Simulation summary

crystal, space group, case, theory, remark, result
Hf3IrAl3Si2, "P31m, no. 157", "Ge-for-Si substitution, 1 out of 6", r2SCAN+rVV10+SOC, -, density of states within about 0.4 eV of the Fermi level 0.514 states/eV per atom
Ca2IrInN, P4/mmm, "Al substituting for In, 1 in 6", DFT-HSE06, -, density of states within about 0.4 eV of the Fermi level 0.373 states/eV per atom
AuAgCu2, "P4/mmm, no. 123", -, vdW-DF-cx, -, density of states within about 0.4 eV of the Fermi level 0.269 states/eV per atom
MnNiS4, "Imma, no. 74", "N-for-S substitution (next to 2 Mn and 1 Ni), N doping level: 12.5%", DFT-HSE06, not the ground state, density of states within about 0.4 eV of the Fermi level 0.139 states/eV per atom; spin polarisation near the Fermi level 87.37 %; net spin moment of the cell 5 μB